PBEsol+DMFT gives Mn<sub>2</sub>Pt<sub>5</sub>Co (space group P3m1, trigonal) (ε<sub>biax</sub> = +3% in the (0001) plane, all other strains zero) a calculated VBM–CBM gap of 0.00 eV. DFT (r2SCAN) gives HfAl<sub>3</sub>C<sub>3</sub>Si (space group R3m, rhombohedral) a DOS near E<sub>F</sub> (about ±0.2 eV) of 0.443 states/eV per atom. M06-SX gives K<sub>3</sub>AuSn<sub>4</sub> (space group Pmmn, orthorhombic) (at p = 1 GPa) a calculated direct band gap of 1.063 eV. DFT (r2SCAN) predicts that NiH<sub>3</sub> (space group R-3c, rhombohedral) has a DOS near E<sub>F</sub> (about ±0.2 eV) of 0.169 states/eV per atom.